Computed values

clean monoclinic ZrO2(-111) surface, Cl atom (bonded to Si, and to Zr of the surface; one of 3 alike) of intact adsorbed Si2Cl6, surface coverage 0.75 nm⁻² by r2SCAN+rVV10 (remark: at best metastable, as a reacted form is lower) → bond length Cl-Si 2.18 Å, bond length Cl-Zr (to the surface) 2.70 Å, height above the adsorbate-free surface's top heavy atom 1.8 Å